Simulation summary

monoclinic ZrO2, N_O-Cl_O pair, charge -1, spin 1/2, on the O site with 4 Zr at a mean 2.21 Å and the O site with 3 Zr at a mean 2.09 Å, about C1 symmetry, nucleus: Zr with 7 O at 2.06 to 2.28 Å, 3.11 Å from the atom with the most spin / r2SCAN on HSE06 geometries / N↑ − N↓ in the atom's Voronoi cell: 0.172 electrons
the gas-phase ligand exchange NiCl2 + Zn(C2H5)2 → Ni(C2H5)Cl + Zn(C2H5)Cl / collision-limit rate theory on PW6B95-D3(BJ)//ωB97X-D3(BJ) (remark: not checked against measurements; no saddle was found, and the real rate may be far lower; one step's saddle wasn't found in DFT; needs a change of spin, so may be far slower; the pair may be trapped as a complex) / base-10 logarithm of an upper bound to the singlet-path bimolecular rate constant in cm³ molecule⁻¹ s⁻¹ at 100 °C in the high-pressure limit: -9.6 / base-10 logarithm of an upper bound to the singlet-path bimolecular rate constant in cm³ molecule⁻¹ s⁻¹ at 200 °C in the high-pressure limit: -9.5 / base-10 logarithm of an upper bound to the singlet-path bimolecular rate constant in cm³ molecule⁻¹ s⁻¹ at 300 °C in the high-pressure limit: -9.5 / base-10 logarithm of an upper bound to the singlet-path bimolecular rate constant in cm³ molecule⁻¹ s⁻¹ at 400 °C in the high-pressure limit: -9.4
HCl adsorbed on the Si-terminated NiSi2(111) surface pre-covered by 7.8 H nm⁻², surface cell area 1.15 nm² / RPBE//rev-vdW-DF2 (remark: the same calculation in rev-vdW-DF2 missed its lab check on clean surfaces) / binding energy to the surface (negative if bound): 0.07 eV / adsorption energy relative to that on the clean surface (positive = destabilized): 0.06 eV
gas-phase dissociation Pt(OH)(dmap) → Pt(dmap) + OH, dmap: 1-dimethylamino-2-propoxo / r2SCAN-D4//ωB97X-D3(BJ) (remark: not checked against measurements) / BDE at 0 K: 4.15 eV
amorphous phase of In-Ga-Zn-O with 2:3:1 cation stoichiometry, O atom (bonded to 1 In and 2 Ga; 3.11 Å from the defect) at an O vacancy (charge +2; the missing O was bonded to 2 In, 1 Ga and 1 Zn; nearest metals In at 2.3 Å, In at 2.6 Å, Zn at 2.7 Å, Ga at 2.7 Å and In at 3.4 Å) / LAK on r2SCAN geometries (remark: such values missed their lab check; a learned potential made the glass) / ¹⁷O QCC (C_Q): 4.55 MHz
amorphous InGaZnO4 of low density (5.24 g/cm³), O atom (neighbours Ga at 1.88 Å (which has 4 O), Zn at 1.95 Å (4 O), In at 2.13 Å (6 O), Zn at 2.16 Å (4 O)), defect-free, quenched sample 7, 1 eV broadening, energy scale calibrated to ZnO's measured peak / r2SCAN with half a core hole (remark: not checked against measurements; a learned potential made the glass) / maximum cross section σ_max of the sole O K-edge absorption peak: 1.40 Mb
N vacancy near the interface of SiO2 on Si3N4 (model 2), at a depth of 6.3 Å in amorphous Si3N4 from interface 2, 3-fold coordinated by Si / HISS (remark: one site in one model; its rebonding leaves an atom further out short of a bond; the same calculation in HSE06 missed its lab check) / thermodynamic transition level ε(+3/+2) relative to the valence band maximum of amorphous Si3N4: 1.13 eV
reaction of HF2⁻(aq) with the low-k SiOCH model cluster Si(OH)3-CH3 that cleaves the Si–C bond, 2 additional explicit water molecules, 1 M etchant, associative mechanism / LC-ωPBE-D3(BJ)/SMD//B3LYP-D4 (remark: this method missed its lab check) / Gibbs free energy barrier at 25 °C (largest rise from the reactants or any preceding minimum): 159.9 kJ/mol / log10 of the Eyring rate constant per bond (s⁻¹) at 25 °C and 1 M etchant: -15.2
Ag [Fm-3m], Ca solute atom at an Ag lattice site, coherent TB on (111), / r2SCAN (VASP) / calcium Bader net charge at the nearest site to the fault plane: 1.4 e / minimum Ca–Ag separation for the site nearest the fault plane: 2.971 Å / off-center displacement of Ca at the site closest to the fault plane: 0.00 Å / Bader charge of Ca far from the fault: 1.4 e / minimum Ca–Ag distance far from the fault plane: 2.969 Å / off-site shift Δr(Ca) at a site remote from the fault: 0.00 Å
a shorted capacitor of tetragonal (P4mm) KNbO3 (001) between Au(001) electrodes, 16 cation planes thick, ending in NbO2 below and KO above, fcc Au strained to fit the film, abrupt single-domain model, polarized toward the top interface, reached by spontaneous reversal from the opposite polarity / TASK on r2SCAN+rVV10 geometries (remark: the same calculation in HSE06 missed its lab check; sensitive to the k-mesh; a band edge is near the Fermi level in r2SCAN+rVV10, so carriers may spill into the film) / conduction-band offset from the electrode Fermi level (P away from the interface): 0.43 eV / conduction-band offset from the electrode Fermi level (P toward the interface): 1.85 eV / Φp (P pointing away from the interface): 2.02 eV / hole Schottky barrier height with polarization pointing toward the interface: 0.60 eV
gaseous IrF(CO)3, name: tricarbonylfluoroiridium / G0W0@ωB97X-D3(BJ)//ωB97X-D3(BJ) (remark: not checked against measurements) / binding energy of occupied level 1, counted from the highest, with levels of like energy grouped: 9.1 eV / binding energy of occupied level 2, counted from the highest, with levels of like energy grouped: 9.6 eV / binding energy of occupied level 3, counted from the highest, with levels of like energy grouped: 10.4 eV / binding energy of occupied level 4, counted from the highest, with levels of like energy grouped: 10.6 eV / binding energy of occupied level 5, counted from the highest, with levels of like energy grouped: 13.0 eV / binding energy of occupied level 6, counted from the highest, with levels of like energy grouped: 13.3 eV
reaction Ti(N(CH3)2)4* → Ti(N(CH3)2)3* + N(CH3)2* on Si-terminated C54-TiSi2(111) precovered with 8.8 Si per nm², surface cell area 1.82 nm² / harmonic transition-state theory on optB88-vdW//rev-vdW-DF2 (remark: the same calculation in rev-vdW-DF2 missed its lab check on clean surfaces' barriers; the surface itself rearranges; the barrier may be far too high, as the path may not begin at the reactant's lowest pose; the search may have missed a lower arrangement of the layer) / 300 °C reverse rate constant per site at unit coverages, log10(k/s⁻¹): 5.3
CH2CHNH2 on the Al-terminated (10-11) surface of Ni2Al3 / detailed balance with unit sticking on optB88-vdW//rev-vdW-DF2 (remark: the same calculation in rev-vdW-DF2 missed its lab check on binding energies) / desorption rate constant at 200 °C, log10(k/s⁻¹): -6.0 / desorption rate constant at 300 °C, log10(k/s⁻¹): -1.7 / desorption rate constant at 400 °C, log10(k/s⁻¹): 1.2
BN [F-43m], Mg_B-Mg_B pair, charge state 0, spin S = 1, roughly C2v local symmetry / PBEsol on HSE06 geometries (remark: probably depends on the cell's size; a mean over unlike nuclei or directions) / total net spin on boron atoms: 0.05 electrons / total net spin on magnesium atoms: 0.05 electrons / total net spin on nitrogen atoms: 1.89 electrons
amorphous ternary oxide containing indium and zinc in a mole ratio of 1 to 2, O atom (bonded to 2 In and 3 Zn; 3.25 Å from the defect) at an O vacancy holding one H (charge +1; as H on metal; the missing O was bonded to 4 Zn; nearest metals Zn at 1.9 Å, Zn at 1.9 Å, Zn at 2.4 Å, Zn at 3.1 Å and Zn at 3.2 Å) / r²SCAN (remark: not checked against measurements; a learned potential made the glass; without the cell's charged background, about 0.2 eV higher per unit of positive charge; with the core hole its sign may differ) / initial-state O 1s core-level binding energy shift relative to the O average in the defect-free film: 0.18 eV / initial-state O 1s core-level binding energy shift relative to the same atom in the defect-free structure: 0.01 eV
α-cristobalite SiO2(101) with 4.9 single silanols per nm², band of the O-H stretch of OH bonded to Si (one mode per cell) at the reacting site after the step Mg-O-H* + HfCl4 → Mg-O-HfCl3* + HCl (earlier: MgCp2 binds at O-H and loses Cp as CpH, then H2O replaces the grafted group's Cp with OH, releasing CpH), 1.6 nm² cell / GGA-PBEsol (remark: not checked against measurements; the product may have lower forms; rough, from few k-points) / total in-plane IR intensity per cell (both components added): 5.9 km/mol
gaseous Mn(OH)(hfac), name: (hexafluoroacetylacetonato)(hydroxo)manganese / G0W0@ωB97X-D3(BJ)//ωB97X-D3(BJ) (remark: not checked against measurements) / binding energy of occupied level 7, counted from the highest, with levels of like energy grouped: 11.3 eV / binding energy of occupied level 8, counted from the highest, with levels of like energy grouped: 11.6 eV / binding energy of occupied level 9, counted from the highest, with levels of like energy grouped: 12.0 eV / binding energy of occupied level 10, counted from the highest, with levels of like energy grouped: 12.7 eV / binding energy of occupied level 11, counted from the highest, with levels of like energy grouped: 12.8 eV / binding energy of occupied level 12, counted from the highest, with levels of like energy grouped: 12.8 eV
amorphous In-Ga oxide (In:Ga = 2:1), O atom (bonded to 3 In; 3.03 Å from the defect) at an O vacancy holding one H (charge +1; as H on metal; the missing O was bonded to 4 In; nearest metals In at 2.0 Å, In at 2.2 Å, In at 2.3 Å, In at 2.6 Å and In at 3.6 Å) / r²SCAN (remark: such values missed their lab check; a learned potential made the glass) / ¹⁷O QCC (C_Q): 5.43 MHz / ηQ: 0.53
bilayer of PtSSe (S-Pt-Se from the bottom) in AbC BaC stacking, sites labeled bottom to top, uppercase for anions and lowercase for cations / rev-vdW-DF2 with spin-orbit coupling (remark: not checked against measurements) / valence-band maximum (VBM) energy referenced to the upper vacuum level, at a fraction 0.24 of the path from Γ to K: -5.054 eV / layer-resolved VBM weight (layer 1, numbered bottom to top): 51 % / layer-resolved VBM weight (layer 2, numbered bottom to top): 49 % / CBM energy vs. the upper vacuum level (at 0.50 of Γ→M): -4.414 eV / layer-resolved CBM weight (layer 1, numbered bottom to top): 28 % / layer-resolved CBM weight (layer 2, numbered bottom to top): 72 %
amorphous ternary oxide containing gallium and zinc in a mole ratio of 1 to 1, Zn atom (bonded to 5 O; 2.95 Å from the defect) at interstitial H (charge -1; as a hydroxyl; nearest metals Zn at 2.3 Å, Zn at 2.4 Å, Ga at 2.6 Å, Zn at 2.9 Å and Ga at 2.9 Å) / r²SCAN (remark: such values missed their lab check; a learned potential made the glass; metals trap two of the electrons; includes a lasting rearrangement of the glass) / QCC C_Q for Zn-67: -16.7 MHz / ηQ: 0.80
CF4 adsorbed at aminated monoclinic HfO2(001) (bridging NH2: 3.8 nm⁻², bridging OH: 3.8 nm⁻²), associative (non-dissociative) adsorption at 0.95 nm⁻² / r2SCAN+rVV10 (remark: not checked against measurements; the surface is metastable, as it has a lower form) / ΔE_ads (negative means binding): -0.31 eV
alpha-Al2O3 [R-3c], Mg on Al's site next to interstitial Cu, charge -1, spin 1/2, about C3 symmetry, nucleus: Al with 3 O at 1.79 Å and 1 Cu at 2.12 Å, with the most spin / HSE (remark: this charge is never the stable one) / ²⁷Al quadrupolar coupling constant: -16.6 MHz / quadrupolar asymmetry parameter ηQ: 0.00 / N↑ − N↓ in the atom's Voronoi cell: 0.288 electrons / local s-channel spin population (PAW-sphere projection): 0.130 electrons / PAW-sphere p spin population of the atom: 0.088 electrons / d-orbital spin population in the atom's PAW sphere: 0.007 electrons
gas-phase dissociative ionization e⁻ + Nb(NtBu)Cl → NbCl⁺ + NtBu + 2 e⁻ / CCSD(T)//ωB97X-D3(BJ) (remark: not checked against measurements; some of this molecule's thresholds have a large triples correction) / minimum energy thermochemically required for the reaction at 0 K: 12.90 eV
the reaction IrCp(CO)2* → IrCp(CO)* + CO* on Ir(111) precovered with 1.9 (Cp) per nm², 1.61 nm² cell / rev-vdW-DF2 (remark: the layer has a lower arrangement that the search missed) / Ir–C distance in the transition state, breaking bond: 2.50 Å / magnitude of the TS imaginary frequency with the slab atoms held fixed: 89 1/cm / net Bader charge of the adsorbate at the transition state: -0.22 e / ZPE correction to Ea,fwd: 0.02 eV